First-principles data

ordered KBr0.2I0.8 (I4/mmm, No. 139) was studied in DFT (PBEsol), where its elastic Debye temperature equals 137.3 K.
Rh2CuGe (P4/mmm, No. 123) was studied in DFT (PBEsol), where its elastic Debye temperature equals 364.4 K.
Within HSE06 hybrid DFT, Nb2Ir3 (Immm, No. 71) is found to have an elastic Debye temperature of 372.2 K.
Within DFT (PBEsol), Zr3SiS (Cmcm, No. 63) is found to have an elastic Debye temperature of 408.8 K.
NbW3 (P4/mmm, No. 123) was studied in HSE06 hybrid DFT, where its elastic Debye temperature equals 371.0 K.
ordered Mg0.25Cd0.5Zn0.25Se (R3m, No. 160) was studied in DFT (PBEsol), where its elastic Debye temperature equals 208.6 K.
YSbO2S (P3m1, No. 156) was studied in DFT (PBEsol), where its elastic Debye temperature equals 406.3 K.
Within DFT (PBEsol), Tl2GeCl5Br (I4mm) is found to have an elastic Debye temperature of 151.9 K.
In2Al2NSb3 (P-4m2) was studied in HSE06 hybrid DFT, where its elastic Debye temperature equals 269.4 K.
BeGaAlSe4 (I-4, No. 82) was studied in DFT (PBEsol), where its elastic Debye temperature equals 308.8 K.
Within DFT (PBEsol), TaW2MoP4 (Amm2, No. 38) is found to have an elastic Debye temperature of 491.4 K.
Na3InI3Cl3 (P1, No. 1) was studied in PET-OMAD-S (machine-learned potential), where its elastic Debye temperature equals 147.6 K.
Zr2N (R-3m, No. 166) was studied in DFT (PBEsol), where its elastic Debye temperature equals 299.3 K.
Within vdW-DF-cx, LaPdSi (P-6m2, No. 187) (remark: doubtful: it relaxed to a cell whose proportions differ from the given one's by over 8%) is found to have an elastic Debye temperature of 220.7 K.
Within DFT (PBEsol), HgZn2S3 (P6_3mc, No. 186) is found to have an elastic Debye temperature of 258.9 K.
Within HISS, ZrLiSi (P-6m2, No. 187) is found to have an elastic Debye temperature of 582.6 K.